DFT (r2SCAN) run on Mg2Zn2S3Se (space group R3m, #160), Cu at the Zn position (next to 4 S), substituted fraction x = 1/8 finished: ΔE_sub = 2.0 eV